Computed values

Compound, Space group, System, Theory, Remark, Result
Ag, Fm-3m, "Sb migration by the vacancy mechanism, on Ag's site, paired with a vacancy of Ag", DFT-r2SCAN, -, Bader charge on Sb in the most stable configuration 0.04 e; local magnetic moment on Sb in the most stable configuration 0 Bohr magnetons; relaxation volume in the lowest-energy state 1.7 Å3; shortest Sb-Ag distance in the lowest-energy state 2.89 Å
an extra Sb atom in amorphous TiN, -, "relaxed from the largest voids, mean over sites", DFT-r2SCAN, a learned potential made the glass, "Bader partial charge of antimony at rest, not at the saddle point -0.52 e; atoms-in-molecules (AIM) volume of Sb at its stable site 25.8 Å3; local moment on the Sb atom at its resting site 0 Bohr magnetons; distance from Sb to its nearest neighbor at rest 2.30 Å"
one extra Sb atom in phosphosilicate glass whose P:Si atomic ratio is 1:8, -, "q = 0, average of the lowest-energy sites of the cells", DFT-r2SCAN, the glass is a bond-switching model, Bader charge on the Sb atom 0.98 e; total spin magnetic moment 1.7 Bohr magnetons
Sb atom occupying an Zr site in amorphous Ru₅₀Zr₅₀, -, unweighted average over sites, DFT-r2SCAN, a learned potential made the glass, Bader charge on the Sb atom -0.23 e; Bader volume of Sb 21.6 Å3; Sb magnetic moment 0 Bohr magnetons; shortest interatomic distance from Sb 2.68 Å
"SiO₂(101) (α-cristobalite, single SiOH: 4.9 nm⁻²)", -, "Sb atom (in Cl2Sb; bonded to 2 Cl, and to O of the surface) of the adsorbed product of the step O-H* + SbCl3 → O-SbCl2* + HCl, θ = 0.61 nm⁻²", r²SCAN on r²SCAN+rVV10 geometries, "the product may have lower forms; less sure, as electrons probably drifted into a level that the hole pulls down", Bader charge of Sb with the core hole (hole charge included) 2.12 e; gain in QTAIM electron population of the adsorbate due to the core hole (exaggerates the charge transfer) 0.26